Calculated properties

formula, case, theory, remark, "binding energy of occupied level 7, counted from the highest, with levels of like energy grouped [eV]", "binding energy of occupied level 8, counted from the highest, with levels of like energy grouped [eV]", "binding energy of occupied level 9, counted from the highest, with levels of like energy grouped [eV]", "binding energy of occupied level 10, counted from the highest, with levels of like energy grouped [eV]", "binding energy of occupied level 11, counted from the highest, with levels of like energy grouped [eV]", "binding energy of occupied level 12, counted from the highest, with levels of like energy grouped [eV]"
gaseous VO(OMe)3, name: trimethoxooxovanadium, G0W0@ωB97X-D3(BJ)//ωB97X-D3(BJ), not checked against measurements, 15.5, 15.6, 15.8, 15.9, 22.1, 28.1
gaseous Zr(NH2)(NMe2)2, name: amidobis(dimethylamido)zirconium, G0W0@ωB97X-D3(BJ)//ωB97X-D3(BJ), not checked against measurements, 12.9, 13.2, 13.8, 15.0, 15.3, 15.3